According to r²SCAN, KAlAs$_2$O$_7$ [#2] has a one-dimensional rms displacement of K atoms at 0 K of 0.073 Å, a one-dimensional rms displacement of Al atoms at 0 K of 0.045 Å, a one-dimensional rms displacement of As atoms at 0 K of 0.035 Å and a one-dimensional rms displacement of O atoms at 0 K of 0.058 Å.
According to r²SCAN, Cu$_2$SnF$_8$ [#12] has a one-dimensional rms displacement of Cu atoms at 0 K of 0.045 Å, a one-dimensional rms displacement of Sn atoms at 0 K of 0.035 Å and a one-dimensional rms displacement of F atoms at 0 K of 0.067 Å.
At the r2SCAN+rVV10 level, NpOCl$_4$ [#87] shows a one-dimensional rms displacement of Np atoms at 0 K of 0.033 Å, a one-dimensional rms displacement of O atoms at 0 K of 0.070 Å and a one-dimensional rms displacement of Cl atoms at 0 K of 0.068 Å.
According to r2SCAN+rVV10, LiBa$_2$GaS$_4$ [#11] has a one-dimensional rms displacement of Li atoms at 0 K of 0.091 Å, a one-dimensional rms displacement of Ba atoms at 0 K of 0.042 Å, a one-dimensional rms displacement of Ga atoms at 0 K of 0.043 Å and a one-dimensional rms displacement of S atoms at 0 K of 0.058 Å.
According to r²SCAN, Pa$_6$NpN$_{12}$ [#148] has a one-dimensional rms displacement of Pa atoms at 0 K of 0.025 Å, a one-dimensional rms displacement of Np atoms at 0 K of 0.023 Å and a one-dimensional rms displacement of N atoms at 0 K of 0.056 Å.
At the r2SCAN+U level, CaLaBiFeO$_6$ [#7] shows a one-dimensional rms displacement of Ca atoms at 0 K of 0.051 Å, a one-dimensional rms displacement of La atoms at 0 K of 0.035 Å, a one-dimensional rms displacement of Bi atoms at 0 K of 0.028 Å, a one-dimensional rms displacement of Fe atoms at 0 K of 0.039 Å and a one-dimensional rms displacement of O atoms at 0 K of 0.062 Å.
According to r²SCAN, Sr$_2$Ir(OH)$_8$ [#14] has a one-dimensional rms displacement of Sr atoms at 0 K of 0.042 Å, a one-dimensional rms displacement of Ir atoms at 0 K of 0.030 Å, a one-dimensional rms displacement of O atoms at 0 K of 0.063 Å and a one-dimensional rms displacement of H atoms at 0 K of 0.135 Å.
At the r²SCAN level, Sr$_2$Cu$_2$CoO$_2$S$_2$ [#139] shows a one-dimensional rms displacement of Sr atoms at 0 K of 0.041 Å, a one-dimensional rms displacement of Cu atoms at 0 K of 0.058 Å, a one-dimensional rms displacement of Co atoms at 0 K of 0.042 Å, a one-dimensional rms displacement of O atoms at 0 K of 0.060 Å and a one-dimensional rms displacement of S atoms at 0 K of 0.053 Å.
At the r²SCAN level, Sr$_4$HfZr$_3$O$_{12}$ [#2] shows a one-dimensional rms displacement of Sr atoms at 0 K of 0.041 Å, a one-dimensional rms displacement of Hf atoms at 0 K of 0.027 Å, a one-dimensional rms displacement of Zr atoms at 0 K of 0.032 Å and a one-dimensional rms displacement of O atoms at 0 K of 0.060 Å.
According to r2SCAN+U, SrCo$_3$(CO$_3$)$_4$ [#146] has a one-dimensional rms displacement of Sr atoms at 0 K of 0.043 Å, a one-dimensional rms displacement of Co atoms at 0 K of 0.043 Å, a one-dimensional rms displacement of C atoms at 0 K of 0.051 Å and a one-dimensional rms displacement of O atoms at 0 K of 0.062 Å.
At the r2SCAN+U+rVV10 level, Tl$_2$Mn$_3$Cl$_8$ [#12] shows a one-dimensional rms displacement of Tl atoms at 0 K of 0.048 Å, a one-dimensional rms displacement of Mn atoms at 0 K of 0.054 Å and a one-dimensional rms displacement of Cl atoms at 0 K of 0.063 Å.
According to r²SCAN, Zn$_2$SnGeAs$_4$ [#82] has a one-dimensional rms displacement of Zn atoms at 0 K of 0.048 Å, a one-dimensional rms displacement of Sn atoms at 0 K of 0.038 Å, a one-dimensional rms displacement of Ge atoms at 0 K of 0.041 Å and a one-dimensional rms displacement of As atoms at 0 K of 0.041 Å.
At the r²SCAN level, ordered W$_{0.5}$Mo$_{0.5}$ [#227] shows a one-dimensional rms displacement of W atoms at 0 K of 0.025 Å and a one-dimensional rms displacement of Mo atoms at 0 K of 0.030 Å.
At the r²SCAN level, Hg$_2$Zn$_2$OF$_6$ [#227] shows a one-dimensional rms displacement of Hg atoms at 0 K of 0.035 Å, a one-dimensional rms displacement of Zn atoms at 0 K of 0.041 Å, a one-dimensional rms displacement of O atoms at 0 K of 0.060 Å and a one-dimensional rms displacement of F atoms at 0 K of 0.065 Å.
At the r²SCAN level, Zn$_3$Al$_2$SeS$_5$ [#146] shows a one-dimensional rms displacement of Zn atoms at 0 K of 0.048 Å, a one-dimensional rms displacement of Al atoms at 0 K of 0.052 Å, a one-dimensional rms displacement of Se atoms at 0 K of 0.043 Å and a one-dimensional rms displacement of S atoms at 0 K of 0.052 Å.
At the r²SCAN level, dysprosium arsenate (DyAsO$_4$) [#141] shows a one-dimensional rms displacement of Dy atoms at 0 K of 0.030 Å, a one-dimensional rms displacement of As atoms at 0 K of 0.033 Å and a one-dimensional rms displacement of O atoms at 0 K of 0.058 Å.
According to r²SCAN, samarium oxide (Sm$_2$O$_3$) [#206] has a one-dimensional rms displacement of Sm atoms at 0 K of 0.030 Å and a one-dimensional rms displacement of O atoms at 0 K of 0.055 Å.
According to r²SCAN, Ag$_2$Cr$_3$SbS$_8$ [#166] has a one-dimensional rms displacement of Ag atoms at 0 K of 0.046 Å, a one-dimensional rms displacement of Cr atoms at 0 K of 0.042 Å, a one-dimensional rms displacement of Sb atoms at 0 K of 0.036 Å and a one-dimensional rms displacement of S atoms at 0 K of 0.049 Å.
At the r²SCAN level, LuAu$_2$ [#139] shows a one-dimensional rms displacement of Lu atoms at 0 K of 0.032 Å and a one-dimensional rms displacement of Au atoms at 0 K of 0.034 Å.
According to r2SCAN+rVV10, MgZnSe2 [Pna21] has a one-dimensional rms displacement of Mg atoms at 0 K of 0.060 Å, a one-dimensional rms displacement of Zn atoms at 0 K of 0.049 Å and a one-dimensional rms displacement of Se atoms at 0 K of 0.044 Å.
According to r²SCAN, nickel indium sulfide (NiIn$_2$S$_4$) [#74] has a one-dimensional rms displacement of Ni atoms at 0 K of 0.046 Å, a one-dimensional rms displacement of In atoms at 0 K of 0.039 Å and a one-dimensional rms displacement of S atoms at 0 K of 0.050 Å.
According to r²SCAN, Cd$_2$GeSiP$_4$ [#82] has a one-dimensional rms displacement of Cd atoms at 0 K of 0.044 Å, a one-dimensional rms displacement of Ge atoms at 0 K of 0.040 Å, a one-dimensional rms displacement of Si atoms at 0 K of 0.048 Å and a one-dimensional rms displacement of P atoms at 0 K of 0.049 Å.
At the r²SCAN level, rhombohedral B$_{13}$C$_2$ shows a one-dimensional rms displacement of B atoms at 0 K of 0.052 Å and a one-dimensional rms displacement of C atoms at 0 K of 0.047 Å.
According to r²SCAN, ZnRhF$_7$ [#74] has a one-dimensional rms displacement of Zn atoms at 0 K of 0.046 Å, a one-dimensional rms displacement of Rh atoms at 0 K of 0.041 Å and a one-dimensional rms displacement of F atoms at 0 K of 0.072 Å.
At the r2SCAN+rVV10 level, Ag2MnAlSe4 [I-4, tetragonal] shows a one-dimensional rms displacement of Ag atoms at 0 K of 0.055 Å, a one-dimensional rms displacement of Mn atoms at 0 K of 0.052 Å, a one-dimensional rms displacement of Al atoms at 0 K of 0.056 Å and a one-dimensional rms displacement of Se atoms at 0 K of 0.049 Å.
According to r²SCAN, Ca$_3$Ga$_2$P$_4$ [#58] has a one-dimensional rms displacement of Ca atoms at 0 K of 0.053 Å, a one-dimensional rms displacement of Ga atoms at 0 K of 0.043 Å and a one-dimensional rms displacement of P atoms at 0 K of 0.051 Å.
At the r²SCAN level, LaRhSi2 [Cmcm] shows a one-dimensional rms displacement of La atoms at 0 K of 0.034 Å, a one-dimensional rms displacement of Rh atoms at 0 K of 0.038 Å and a one-dimensional rms displacement of Si atoms at 0 K of 0.053 Å.
At the r2SCAN+U level, Ba$_5$Y$_8$Mn$_4$O$_{21}$ [#87] shows a one-dimensional rms displacement of Ba atoms at 0 K of 0.038 Å, a one-dimensional rms displacement of Y atoms at 0 K of 0.034 Å, a one-dimensional rms displacement of Mn atoms at 0 K of 0.041 Å and a one-dimensional rms displacement of O atoms at 0 K of 0.060 Å.
At the r²SCAN level, Sr3P4O13 [P-1] shows a one-dimensional rms displacement of Sr atoms at 0 K of 0.043 Å, a one-dimensional rms displacement of P atoms at 0 K of 0.042 Å and a one-dimensional rms displacement of O atoms at 0 K of 0.062 Å.
According to r²SCAN, CaSnN2 [R-3m, rhombohedral] has a one-dimensional rms displacement of Ca atoms at 0 K of 0.044 Å, a one-dimensional rms displacement of Sn atoms at 0 K of 0.031 Å and a one-dimensional rms displacement of N atoms at 0 K of 0.053 Å.
According to r²SCAN, Zn2OSe [I-42d] has a one-dimensional rms displacement of Zn atoms at 0 K of 0.046 Å, a one-dimensional rms displacement of O atoms at 0 K of 0.055 Å and a one-dimensional rms displacement of Se atoms at 0 K of 0.041 Å.
According to r²SCAN, BaRuTeO6 [P312] has a one-dimensional rms displacement of Ba atoms at 0 K of 0.039 Å, a one-dimensional rms displacement of Ru atoms at 0 K of 0.032 Å, a one-dimensional rms displacement of Te atoms at 0 K of 0.031 Å and a one-dimensional rms displacement of O atoms at 0 K of 0.058 Å.